Calculated properties

At the r2SCAN+rVV10 level, neutral W on the Mn site (site 1 of 4) in W₃MoMn₈ in P3m1, #156 (36-atom supercell) shows an average DOS within approximately ±0.4 eV of the Fermi level of 1.187 states/eV per atom.